First-principles data

an O vacancy with added N near the interface of amorphous HfO2 on amorphous InGaZn4O7 (1.0 Å into the amorphous HfO2 from interface 1) was studied in HSE06 hybrid DFT (remark: one site in one model; the defect moves or rebonds away from this site; a lower structure may be missing; a nearby site is lower; a lower state of another sort isn't counted; includes a wider rearrangement of the stack; not checked against measurements), where its passivation reaction energy referenced to N₂ molecules, with the Fermi level at mid-gap of amorphous InGaZn₄O₇ (negative = exothermic) equals 3.27 eV and its passivation reaction energy at the midgap Fermi level of amorphous InGaZn₄O₇, NH₃ consumed and 3/2 H₂ formed (negative if exothermic) equals 4.38 eV.

Within r2SCAN meta-GGA, oxygen-vacancy–nitrogen complex near the interface of an amorphous Al₂O₃ film on amorphous InGaZnO₄ (1.6 Å from interface 2 on the amorphous InGaZnO₄ side) (remark: one site in one model; includes a wider rearrangement of the stack; a lower structure may be missing; an unsure charge correction; not checked against measurements) is found to have a passivation reaction energy referenced to N₂ molecules, with the Fermi level at mid-gap of amorphous InGaZnO₄ (negative = exothermic) of 3.01 eV and a passivation reaction energy at the midgap Fermi level of amorphous InGaZnO₄, NH₃ consumed and 3/2 H₂ formed (negative if exothermic) of 4.00 eV.